Simulation summary

[GGA-PBEsol] LiO5TiW [Amm2], ε_[001] = -1.5%, uniaxial: elastic strain energy = 1.198 meV/atom, σ_uniaxial (tensile > 0) = -1.752 GPa
[PET-OMat-S (machine-learned potential)] BaCuB2O5 [C2], +4.5% biaxial strain in the (001) plane: elastic strain energy = 19.23 meV/atom, mean in-plane normal stress in the tension-positive convention = 5.071 GPa
[Vashishta (force field)] orthorhombic tridymite (O2Si) [C2221], biaxially strained by -2% in the (001) plane: elastic strain energy = 2.489 meV/atom, mean in-plane normal stress in the tension-positive convention = -1.429 GPa
[GGA-PBEsol] O2Pt, sheet, biaxially strained in plane by -0.8%: elastic strain energy = 2.390 meV/atom, average in-plane stress σ_2D (+ tensile, − compressive) = -1.489 N/m
[PET-OMat-S (machine-learned potential)] half-Heusler BiDyPt, biaxially strained by +1% in the (001) plane: elastic strain energy = 2.241 meV/atom, mean in-plane normal stress in the tension-positive convention = 1.412 GPa
[DFT-LDA] Bi6SeTe5 [P3m1], +2% [1-100] uniaxial strain, lateral dimensions fixed: elastic strain energy = 3.340 meV/atom, σ_uniaxial (tensile > 0) = 1.617 GPa
[PET-MAD-S 1.6 (machine-learned potential)] ordered Hf0.25Ti0.75O2 [P2/m], biaxially strained by -1.2% in the (001) plane: elastic strain energy = 3.160 meV/atom, mean in-plane normal stress in the tension-positive convention = -3.792 GPa
[MACE-MPA-0 (machine-learned potential)] Gd2Ge2Mg [P4/mbm], ε_[001] = +0.75%, uniaxial: elastic strain energy = 0.481 meV/atom, σ_uniaxial (tensile > 0) = 0.886 GPa
[r²SCAN] ordered Cd0.5Hg0.5Se0.5Te0.5 [P3m1], -1.5% [0001] uniaxial strain, lateral dimensions fixed: elastic strain energy = 1.863 meV/atom, σ_uniaxial (tensile > 0) = -1.119 GPa
[MACE-MPA-0 (machine-learned potential)] cubic Sr2NiWO6 [Fm-3m], -1.6% biaxial strain in the (111) plane: elastic strain energy = 6.092 meV/atom, mean in-plane normal stress in the tension-positive convention = -4.892 GPa
[PET-OMat-S (machine-learned potential)] Ca4HfN4 [P-1], biaxially strained by +2% in the (100) plane: elastic strain energy = 6.531 meV/atom, mean in-plane normal stress in the tension-positive convention = 3.038 GPa
[AM05] ordered Ge0.25Si0.75C [Cm], [001]–[010] shear strain: +4.5%: elastic strain energy = 12.49 meV/atom, shear stress component = 8.252 GPa
[PET-OMAD-S (machine-learned potential)] ordered SnS0.5Se0.5 [R-3m], -3% biaxial strain in (10-10), no Poisson relaxation: elastic strain energy = 18.79 meV/atom, mean in-plane normal stress in the tension-positive convention = -4.258 GPa
[PET-OMAD-S (machine-learned potential)] Cs2HfI6 [Fm-3m], +1% biaxial strain in the (110) plane: elastic strain energy = 0.553 meV/atom, mean in-plane normal stress in the tension-positive convention = 0.197 GPa
[PBE+D3] tetragonal InLiO2, biaxially strained by -1.2% in the (001) plane: elastic strain energy = 2.347 meV/atom, mean in-plane normal stress in the tension-positive convention = -2.796 GPa
[GGA-PBEsol] ordered PbSe0.875Te0.125 [C2/m], biaxially strained by -1% in the (100) plane: elastic strain energy = 1.236 meV/atom, mean in-plane normal stress in the tension-positive convention = -0.641 GPa
[GGA-PBEsol] tetragonal Ru2Si3 [P-4c2], ε_[001] = -4.5%, uniaxial (remark: doubtful): elastic strain energy = 25.43 meV/atom
[GGA-PBEsol] In2GaAlSb4 [Pmm2], +3% uniaxial strain along [010], other dimensions held: elastic strain energy = 6.301 meV/atom, σ_uniaxial (tensile > 0) = 2.212 GPa
[PET-OMAD-S (machine-learned potential)] FeInNP [Pmm2], biaxially strained by +3% in the (001) plane: elastic strain energy = 17.08 meV/atom, mean in-plane normal stress in the tension-positive convention = 5.881 GPa
[GGA-PBE] ordered In0.2Ga0.4Al0.4Sb [Cm], biaxially strained by +0.8% in the (010) plane: elastic strain energy = 1.128 meV/atom, mean in-plane normal stress in the tension-positive convention = 0.752 GPa
[PBEsol+D3(BJ)] ordered In0.5Ga0.5As0.75Sb0.25 [Pm], +3% biaxial strain in (001), no Poisson relaxation: elastic strain energy = 19.15 meV/atom, mean in-plane normal stress in the tension-positive convention = 3.776 GPa
[PET-MAD-S 1.6+D3(BJ) (machine-learned potential)] GeN2OSi [Cc], ε_[100] = +2%, uniaxial: elastic strain energy = 3.270 meV/atom, σ_uniaxial (tensile > 0) = 4.211 GPa
[PET-OMat-S (machine-learned potential)] GeN4Si2 [P21/m], biaxially strained by +2.4% in the (100) plane: elastic strain energy = 16.72 meV/atom, mean in-plane normal stress in the tension-positive convention = 9.555 GPa
[GGA-PBE] 10H-SZn, biaxially strained by +3% in the (10-10) plane: elastic strain energy = 13.98 meV/atom, mean in-plane normal stress in the tension-positive convention = 3.598 GPa